Simulation summary

formula	case	theory	remark	activation energy of the vacancy hop relative to Ta's own (barrier difference less binding) [eV]
substitutional Cu on the Ta site in amorphous Ta50Si20N30	avg. over sites	r²SCAN	not checked against measurements; a learned potential made the glass; some hops end in hardly any well; only 1 site gave a value; sites were chosen for an easy hop of the host's atom	-0.89
substitutional Si on the Ta site in amorphous Ir45Ta55	avg. over sites	PBEsol on r2SCAN geometries	the same calculation in r2SCAN missed its lab check; a learned potential made the glass; only 2 sites gave a value; sites were chosen for an easy hop of the host's atom	0.71
Be on Ta's site in amorphous Cu50Ta50	mean over sites	RPBE on r2SCAN geometries	the same calculation in r2SCAN missed its lab check; a learned potential made the glass; only 2 sites gave a value; sites were chosen for an easy hop of the host's atom	0.23